surface step Al(CH3)2Cl* + ZrI4* → Al(CH3)2ClI* + ZrI3* at the Al-terminated (110) facet of D0_23-type ZrAl3 by rev-vdW-DF2 (remark: this method missed its lab check; only an estimate, as no saddle converged) -> ETS − EIS, with the reactants adsorbed separately as the initial state 1.06 eV
the reaction IrF6* + H* → IrF5* + HF* on Si-terminated IrSi(011) (axes b < a < c) precovered with 10.2 H per nm², 1.57 nm² cell by rev-vdW-DF2 (remark: this method missed its lab check on clean surfaces' barriers; the barrier may be too low, as DFT didn't follow the whole path; DFT didn't follow the whole path; further bonds break past the saddle) -> ETS − EIS, with the reactants adsorbed separately as the initial state 1.58 eV
reaction Rh(MeCp)(chd)* + H* → Rh(chd)* + MeCpH* on Rh(100), MeCpH: 1-methylcyclopentadiene, chd: 1,3-cyclohexadiene by rev-vdW-DF2 (remark: this method missed its lab check; an adsorbed state has a lower form, perhaps behind a barrier; the path may rise further; only an estimate, as no saddle converged) -> ETS − EIS, with the reactants adsorbed separately as the initial state 0.21 eV
surface step MoCl4* + Si* ⟶ MoCl3* + SiCl* on Mo5Si3(110) terminated by Si by r²SCAN+rVV10//rev-vdW-DF2 (remark: the same calculation in rev-vdW-DF2 missed its lab check; a bond is so stretched that an adsorbate may be little more than its pieces; the barrier may be far too high, as the path may not begin at the reactant's lowest pose; the path may not begin at the reactant's pose) -> ETS − EIS, with the reactants adsorbed separately as the initial state 0.94 eV
step CH3OH* + I* → CH3O* + HI* on Mo(321) with a preadsorbed I coverage of 5.4 nm⁻², slab cell with a surface area of 1.11 nm² by rev-vdW-DF2 (remark: this method missed its lab check on clean surfaces' barriers) -> ETS − EIS, with the reactants adsorbed separately as the initial state 0.55 eV, activation barrier for the back reaction starting from separately adsorbed products 0.21 eV
reaction Cu(Cp)* + H* → Cu* + CpH* on Al/Cu-terminated θ-CuAl2(101) by rev-vdW-DF2 (remark: this method missed its lab check; the saddle is only one stage's, and another may be higher; DFT didn't follow the whole path) -> ETS − EIS, with the reactants adsorbed separately as the initial state 0.95 eV
the reaction Ir(acac)* + O* → Ir(CH3C(O)CHC(CH2)O)* + OH* on Ir(100), acac: acetylacetonate by r²SCAN+rVV10//rev-vdW-DF2 (remark: the same calculation in rev-vdW-DF2 missed its lab check) -> ETS − EIS, with the reactants adsorbed separately as the initial state 0.94 eV
reaction Ti(CH3)2Cp2* + H* → Ti(CH3)Cp2* + CH4* on Si/Ti-terminated Ti5Si3(0001) by r²SCAN+rVV10//rev-vdW-DF2 (remark: the same calculation in rev-vdW-DF2 missed its lab check; run without spin, with rev-vdW-DF2's change with spin added; the program warned about an electronic state) -> ETS − EIS, with the reactants adsorbed separately as the initial state 2.53 eV
the reaction Sc(N(CH3)2)* + H* → Sc* + HN(CH3)2* on Sc/Si-terminated ScSi(010) (axes c < a < b) by RPBE//rev-vdW-DF2 (remark: the saddle is only one stage's, and another may be higher; DFT didn't follow the whole path) -> ETS − EIS, with the reactants adsorbed separately as the initial state 1.81 eV
reaction NiCp2* + H* → Ni(Cp)* + CpH* on Ni/Si-terminated NiSi(111) precovered with 2.6 H per nm², slab cell with a surface area of 1.54 nm² by r²SCAN+rVV10//rev-vdW-DF2 (remark: the same calculation in rev-vdW-DF2 missed its lab check on clean surfaces' barriers; the layer rearranges into a higher form than its reference, and a lower one may exist; the path may rise further; the barrier may be too low, as DFT didn't follow the whole path; only an estimate, as no saddle converged) -> ETS − EIS, with the reactants adsorbed separately as the initial state 1.04 eV
reaction Ru(cymene)(tmm)* + O* → Ru(cyclo[C(CH(CH3)2)CHCHC(CH2)CHCH])(tmm)* + OH* on Ru(0001) precovered with 7.5 O per nm², 1.59 nm² cell, cymene: p-cymene, tmm: trimethylenemethane by optB88-vdW//rev-vdW-DF2 (remark: the same calculation in rev-vdW-DF2 missed its lab check on clean surfaces' barriers) -> ETS − EIS, with the reactants adsorbed separately as the initial state 1.54 eV
HfI4* + H* → HfI3* + HI* step on the (100) surface of HfN with mixed Hf/N termination by RPBE//rev-vdW-DF2 (remark: freeing the products takes more than this barrier; a reactant or product has no intact minimum) -> ETS − EIS, with the reactants adsorbed separately as the initial state 2.60 eV
the reaction Ti(CH3)Cl3* + H* → TiCl3* + CH4* on Al-terminated γ-TiAl(110) precovered with 8.8 H per nm², 1.37 nm² cell by rev-vdW-DF2 (remark: this method missed its lab check on clean surfaces' barriers) -> ETS − EIS, with the reactants adsorbed separately as the initial state 0.89 eV, ETS(covered) − ETS(clean), both relative to the gas phase -0.26 eV
the reaction RhCl(CO)2* + Si* → Rh(CO)2* + SiCl* on Si-terminated MnP-type RhSi(011) (axes b < a < c) precovered with 12.6 Si per nm², 1.58 nm² cell by RPBE//rev-vdW-DF2 (remark: the surface itself rearranges; an adsorbed state may be short-lived; it may split as it lands; the search may have missed a lower arrangement of the layer) -> ETS − EIS, with the reactants adsorbed separately as the initial state 0.47 eV
H2* + Cl* → HCl* + H* on Al/Rh-terminated RhAl(110) with a Cl precoverage of 6.9 per nm², slab cell with a surface area of 1.01 nm² by r²SCAN+rVV10//rev-vdW-DF2 (remark: the same calculation in rev-vdW-DF2 missed its lab check on clean surfaces' barriers) -> ETS − EIS, with the reactants adsorbed separately as the initial state 1.01 eV, ETS(covered) − ETS(clean), both relative to the gas phase 0.42 eV
elementary step Si3H8(ads) + F(ads) → SiH3SiH2SiH2(ads) + HF(ads) on C54-TiSi2(111) (Si termination) precovered with 13.2 F nm⁻², slab cell with a surface area of 1.36 nm² by r²SCAN+rVV10//rev-vdW-DF2 (remark: the same calculation in rev-vdW-DF2 missed its lab check on clean surfaces' barriers; the surface itself rearranges; the layer rearranges into a lower form than its reference; it may split as it lands; the layer has a lower arrangement that the search missed; the barrier may be too high, as the path starts above the reactants' lowest state; the search may have missed a lower arrangement of the layer; may include a further rebuilding of the surface; the layer is metastable) -> ETS − EIS, with the reactants adsorbed separately as the initial state 2.81 eV